Simulation summary

Task: estimate the r2SCAN+D3(BJ)-ATM result for the Ca4Al2N (110) surface (space group I41/amd) (5.1 Å film).
Answer: work function φ 2.44 eV

Task: estimate the LAK result for a neutral missing boron atom (V_B) in AlBN2 (space group P3m1) (36-atom cell, from the pure elements) (remark: doubtful: it includes the strain energy of another functional's geometry).
Answer: defect formation enthalpy ΔHf 6.22 eV

Task: estimate the PBEsol+D3(BJ) result for a neutral fluorine self-interstitial (F_i) in sodium hexafluorostannate (Na2SnF6) (space group P42/mnm) (36-atom cell, from the pure elements) (remark: doubtful: it includes the strain energy of another functional's geometry).
Answer: defect formation enthalpy ΔHf 0.32 eV

Task: estimate the optB88-vdW result for tungsten on the copper site (W_Cu) in chalcopyrite copper indium diselenide (space group I-42d) (25% W).
Answer: computed HOMO-LUMO gap 0.000 eV

Task: estimate the r2SCAN meta-GGA result for a neutral missing oxygen atom (V_O) in Sc3InO2 (space group Pmmn) (24-atom cell, from the pure elements).
Answer: defect formation enthalpy ΔHf 6.46 eV

Task: estimate the BEEF-vdW result for a neutral missing carbon atom (V_C) (next to 6 Ta) in Zr2Ta3C5 (space group I4/mmm) (50-atom cell, from the pure elements) (remark: doubtful: it includes the strain energy of another functional's geometry).
Answer: defect formation enthalpy ΔHf 0.49 eV

Q: What does DFT (PBEsol) give for the HfTiNbPd (110) surface (space group P4mm) (11.5 Å film)?
A: The electronic DOS in a window of about ±0.2 eV centered on the Fermi energy is 1.174 states/eV per atom.

Task: estimate the r2SCAN meta-GGA result for Cu substituting for Ga in YRhInGa4 (space group P4/mmm) (1 in 16).
Answer: substitution energy E_sub 0.63 eV

Task: estimate the DFT (PBEsol) result for InBi3Te4 (space group I4/mmm).
Answer: formation energy -0.15 eV atom⁻¹

Q: What does r2SCAN meta-GGA give for a neutral Ga vacancy (next to 2 Co and 3 Ga) in LaCoGa6 (space group P4/mmm) (32-atom cell)?
A: The electronic DOS in a window of about ±0.4 eV centered on the Fermi energy is 0.450 states/eV per atom.

Task: estimate the vdW-DF-C09 result for the Ca2AgGaN (001) surface (space group P21/m) (7.4 Å film) (remark: doubtful: it includes the strain energy of another functional's geometry).
Answer: surface energy 0.91 J m⁻²

Q: What does r2SCAN-L give for BV2 (space group P-3m1)?
A: The atomic volume is 11.4 Å³ per atom.

Q: What does DFT (PBEsol) give for K2CdSbH (space group P21/m)?
A: The average electron effective mass is 0.28 mₑ.

Task: estimate the r2SCAN meta-GGA result for lead on the indium site (Pb_In) (site 3 of 4) in LaY2In9 (space group P4/mmm) (1 in 18).
Answer: electronic DOS in a window of about ±0.4 eV centered on the Fermi energy 0.432 states/eV per atom

Task: estimate the HSEsol result for AuCuSi (space group F-43m) (remark: doubtful).
Answer: electronic DOS in a window of about ±0.4 eV centered on the Fermi energy 0.335 states/eV per atom

Q: What does vdW-DF2 give for Li2Ba2BiSb (space group Imma) (remark: doubtful: it includes the strain energy of another functional's geometry)?
A: The excess enthalpy over a mechanical mixture of P4/nmm LiBaBi and P4/nmm LiBaSb is 1.302 meV/atom.

Task: estimate the r2SCAN+rVV10 result for iridium on the titanium site (Ir_Ti) in cubic strontium titanate (1 in 8).
Answer: total spin moment per cell 1 Bohr magnetons and maximum site-projected spin moment 0.517 Bohr magnetons

Task: estimate the v2-sregTM result for the (110) surface of Ti2W (space group I4/mmm) (13.5 Å film).
Answer: electronic DOS in a window of about ±0.2 eV centered on the Fermi energy 1.546 states/eV per atom

Task: estimate the DFT (PBEsol) result for V2ZrCrN4 (space group Pmmm) (remark: doubtful).
Answer: Poisson's ratio (Hill) 0.273, longitudinal sound velocity vl (polycrystalline) 8.335 km s⁻¹, speed of sound (shear waves, polycrystal) 4.660 km s⁻¹ and Debye temperature from elastic wave velocities 731.8 K

Q: What does DFT (PBEsol) give for SrWF6 (space group C2) (remark: doubtful)?
A: The extinction coefficient κ (λ = 193 nm) is 1.054.

Q: What does DFT (PBEsol) give for a neutral missing oxygen atom (Va_O) (site 7 of 10) in ordered Ta0.5Nb0.5VO5 (space group P1) (28-atom cell, from the pure elements) (remark: doubtful: it relaxed to a cell whose proportions differ from the given one's by over 8%)?
A: The defect formation enthalpy ΔHf is 1.82 eV.

Q: What does EV93 give for a neutral missing oxygen atom (V_O) in Rb3PtO4 (space group I4/mmm) (32-atom cell)?
A: The electronic DOS in a window of about ±0.4 eV centered on the Fermi energy is 0.773 states/eV per atom.

Task: estimate the DFT (PBEsol) result for Zn substituting for Ga (site 2 of 2) in GaAlSb2 (space group R3m) (1 in 8).
Answer: computed largest energy gap near the Fermi level 0.410 eV and computed HOMO-LUMO gap 0.000 eV

Q: What does DFT (PBEsol) give for the ordered Cd0.75Zn0.25S0.5Te0.5 (11-20) surface (space group P3m1) (4.3 Å film)?
A: The ionization energy is 5.84 eV.

Q: What does r2SCAN meta-GGA give for a neutral lanthanum self-interstitial (La_i) in Ba3LaAg4 (space group P4/mmm) (32-atom cell, from the pure elements)?
A: The defect formation enthalpy ΔHf is 1.99 eV.

Task: estimate the PBEsol+DMFT result for Zr2CoNi (space group P21/m).
Answer: long-time d-shell moment in the paramagnet (maximum over sites) 0.090 Bohr magnetons, max. d-shell μ_inst 1.425 Bohr magnetons and quasiparticle mass enhancement factor m*/mb 1.101

Q: What does HSE06 hybrid DFT give for a neutral missing palladium atom (V_Pd) (4-fold site) in PdAgO2 (space group C2/m) (24-atom cell) (remark: doubtful)?
A: The total spin moment per cell is 2 Bohr magnetons.

Q: What does MACE-MPA-0 (machine-learned potential) give for bismuth on the tantalum site (Bi_Ta) in HfZrTaSe6 (space group P3m1) (1 in 4) (remark: doubtful: it includes the strain energy of another functional's geometry)?
A: The substitution energy E_sub is 1.61 eV.

Q: What does r2SCAN meta-GGA give for FeCo3Ni4 (space group R3m)?
A: The magnetization M is 1.41 μB per atom.

Q: What does SCAN give for cadmium on the gallium site (Cd_Ga) in ordered Li2RhAl0.25Ga0.75 (space group P-43m) (1 in 6) (remark: doubtful: it includes the strain energy of another functional's geometry)?
A: The substitution energy E_sub is 1.23 eV.

Q: What does HSE06 hybrid DFT give for ordered Sc0.5Ga0.5N (space group P3m1)?
A: The computed largest energy gap near the Fermi level is 3.392 eV and the computed HOMO-LUMO gap is 3.392 eV.

Q: What does PET-MAD-S 1.6 (machine-learned potential) give for Cd substituting for Ti in CaTi2O4 (space group Cmcm) (1 in 12)?
A: The substitution energy E_sub is 3.89 eV.